DFT results

With HSE06-D3//r2SCAN+rVV10, we obtain for CF2 adsorbate on hydroxylated α-phase Al2O3(1-102) with surface densities of 4.1 nm⁻² terminal OH and 4.1 nm⁻² bridging OH (coverage 0.82 per nm², reacted: split into CF (on Al and O) and F (on Al), 1 C-F bond opened) (remark: not checked against measurements; other products may be lower) a reaction energy for chemisorption from the gas, with reaction at the surface (negative = exothermic) of -3.72 eV.

Calculations on acetylacetone (enol) adsorbed on β-Si3N4(10-10) with 4.5 NH2 and 4.5 NH per nm² (coverage 0.76 per nm², reacted: split into C5H7O2 (unbound) and H (on N), 1 O-H bond opened) with ωB97M-V//r2SCAN+rVV10 (remark: not checked against measurements; other products may be lower) yield a reaction energy for chemisorption from the gas, with reaction at the surface (negative = exothermic) of -1.10 eV.

Calculations on trifluoroacetylacetone (enol) adsorbed on bare monoclinic HfO2(-111) (coverage 0.76 per nm², reacted: split into C5H4O2F3 (on Hf) and H (on O), 1 O-H bond opened) with ωB97M-V//r2SCAN+rVV10 (remark: not checked against measurements; other products may be lower) yield a reaction energy for chemisorption from the gas, with reaction at the surface (negative = exothermic) of -3.24 eV.

With ωB97M-V//r2SCAN+rVV10, we obtain for dicobalt hexacarbonyl tert-butylacetylene adsorbed on bare GaN(10-10) (coverage 0.55 per nm², reacted: 1 of its Co on 1 Ga, 2 of its C on 1 N, 3 of its O on 1 Ga, rearranged, and in the adsorbate 1 C-C and 1 Co-C bonds formed) (remark: not checked against measurements; other products may be lower) a reaction energy for chemisorption from the gas, with reaction at the surface (negative = exothermic) of -4.89 eV.

Calculations on Ge(100)-(2×1) with one Cl on each dimer atom and adsorbed RuO4 (coverage 0.78 per nm², reacted: 2 of its O on 1 Ge, 1 of its O on 2 Ge, inserted into a surface bond, and in the surface 2 Ge-Ge bonds opened) with RPBE-D3//r2SCAN+rVV10 (remark: not checked against measurements; other products may be lower) yield a reaction energy for chemisorption from the gas, with reaction at the surface (negative = exothermic) of -0.94 eV.

With ωB97M-V//r2SCAN+rVV10, we obtain for Sn(NMe2)4 adsorbed on hydroxylated rutile SnO2(110), with 4.7 terminal OH and 4.7 bridging OH per nm² (coverage 0.78 per nm², reacted: SnC8H25N4 (with H from the surface, on O)) (remark: not checked against measurements; depends on the slab's thickness; other products may be lower) a reaction energy for chemisorption from the gas, with reaction at the surface (negative = exothermic) of -1.85 eV.